crystal  space group  case  theory  remark  result
tetragonal PbPt5P  P4/mmm, tetragonal  biaxially strained by +2.4% in the (110) plane  r²SCAN  -  lattice strain Δd/d0 of the (110) planes -1.423 %
YAgCd  C2/m  -  AM05  doubtful: it includes the strain energy of another functional's geometry  formation energy per atom -0.31 eV per atom
CoCu3  Pm-3m  -  HSE  -  largest single-site spin moment (m_max) 1.996 μ_B
orthorhombic TiLiNO  Pmmn, orthorhombic  -  GGA-PBEsol  -  calculated bandgap energy 1.05 eV
GeClF3  Cmc21  at 3 GPa  LDA  -  electron band mass 0.53 m_e
monoclinic CuAgSe6  C2/m, monoclinic  biaxially strained by +1% in the (100) plane  r²SCAN+rVV10  -  distance from silver to the furthest atom in its first coordination sphere 2.629 angstrom; lattice strain Δd/d0 of the (100) planes -1.029 %
tetragonal V4CdSr3O12  P4/mmm, tetragonal  -  PBE+U  -  net magnetization 0.00 μB/atom
tetragonal CuSiP2  I-42d, tetragonal  -2.4% axial strain in the [100] direction  HSE  -  mean density of states in a window of roughly ±0.2 eV centred on EF 0.421 states/eV per atom
CoIn2  P6222  at 7.5 GPa  r²SCAN+SOC  -  mean density of states in a window of roughly ±0.4 eV centred on EF 0.785 states/eV per atom
cubic AlCuPtSc  F-43m, cubic  -  r²SCAN  -  mean density of states in a window of roughly ±0.2 eV centred on EF 0.441 states/eV per atom; mean Fermi velocity ⟨vF⟩ 5.913 10⁵ m/s; Voigt–Reuss–Hill shear modulus 39.96 GPa; VRH Young's modulus 109.8 GPa; C11 180.1 GPa; C12 127.8 GPa
monoclinic Hf2CN  C2/m, monoclinic  -  r²SCAN  -  mean density of states in a window of roughly ±0.2 eV centred on EF 0.212 states/eV per atom
trigonal LaGeTe3  P-31m, trigonal  -  revM06  -  calculated direct gap Eg,dir 2.982 eV
Sc5AgS8  F-43m  +1% biaxial strain in the (111) plane  revPBE0  -  calculated bandgap energy 3.18 eV
orthorhombic ordered W0.75Mo0.25O3  Pmmm, orthorhombic  biaxially strained by +0.8% in the (010) plane  GGA-PBEsol  -  E_strained − E_unstrained 2.189 meV/atom; average in-plane stress (tensile positive) 3.425 GPa
tetragonal PbPt2Pu2  P4/mbm, tetragonal  -  r²SCAN  -  formation energy per atom -0.96 eV per atom
tetragonal GaPb2NaO4  I-42m, tetragonal  -  GGA-PBEsol  -  electron band mass 0.57 m_e
orthorhombic ordered Sr0.25Ca0.75TiO3  Amm2, orthorhombic  -  GGA-PBEsol  -  calculated bandgap energy 2.23 eV
orthorhombic TiNAt  Pmmn, orthorhombic  -  PET-MAD-S 1.6+D3(BJ) (machine-learned potential)  -  Voigt–Reuss–Hill shear modulus 30.81 GPa; VRH Young's modulus 76.79 GPa; Poisson's ratio (Voigt–Reuss–Hill average) 0.246
Sc2CoSn  P4/mmm  -  LDA  -  bulk modulus K 99 GPa
AgH4C2N3Se2  P21/c  on the lattice of AgH4C2N3S2  rVV10  -  electron band mass 1.04 m_e
hexagonal GaIr  P6_3/mmc, hexagonal  -  PET-MAD-S 1.6 (machine-learned potential)  doubtful: the cell is unstable against strain in DFT  C11 178.5 GPa; C12 200.0 GPa; C13 143.8 GPa; C33 425.6 GPa; C44 129.8 GPa
orthorhombic BiLu5Se4  Immm, orthorhombic  -  r²SCAN  -  volume per atom 23.6 A^3/atom
tetragonal CuPd3La2Si4  P-4m2, tetragonal  -  r²SCAN  -  calculated bandgap energy 0.00 eV
tetragonal PbSnO3 (lead metastannate)  I4/mcm, tetragonal  biaxially strained by -1.5% in the (001) plane  rMS-RPBEl  -  E_strained − E_unstrained 5.544 meV/atom; average in-plane stress (tensile positive) -3.900 GPa
cubic FeBa2H6  Fm-3m, cubic  -  RPA@r²SCAN  -  formation energy per atom -0.51 eV per atom
cubic Ti3Al (trititanium aluminide)  Pm-3n, cubic  -  SG4  doubtful  mean density of states in a window of roughly ±0.2 eV centred on EF 1.328 states/eV per atom
trigonal Zn2Mg4STe5  P3m1, trigonal  -  HSE03+SOC  -  mean density of states in a window of roughly ±0.4 eV centred on EF 0.101 states/eV per atom
monoclinic Mo2As3  C2/m, monoclinic  +1% axial strain in the [001] direction  CHGNet 0.3.0 (machine-learned potential)  -  E_strained − E_unstrained 0.362 meV/atom; applied uniaxial stress (σ > 0 for tension) 0.645 GPa
Nb2V3Mo  R-3m  -  HSE  -  mean density of states in a window of roughly ±0.2 eV centred on EF 0.343 states/eV per atom
cubic InIr7  Fm-3m, cubic  -  r²SCAN  -  calculated bandgap energy 0.00 eV
Co2NiAl  P4/mmm  -  HSEsol  -  lowest q = 0 optical phonon frequency ν_opt (minus sign if imaginary) 181.0 cm⁻¹
rhombohedral Be2Hg3S5  R3m, rhombohedral  -2% axial strain in the [0001] direction  PET-OMat-S (machine-learned potential)  -  volume per atom 21.4 A^3/atom